r2SCAN predicts that an In atom (bonded to 6 O; 3.79 Å from the defect) at an O vacancy (charge +2; the missing O was bonded to 2 Ga and 1 Zn; nearest metals Ga at 2.5 Å, Ga at 2.9 Å, Zn at 3.0 Å, Ga at 3.6 Å and In at 3.8 Å) in low-density a-InGaZnO₄ model with ρ = 4.75 g·cm⁻³ (remark: such values missed their lab check, which had only other elements; a learned potential made the glass) has a quadrupole coupling C_Q of ¹¹⁵In of -174 MHz and a field-gradient asymmetry η of 0.44.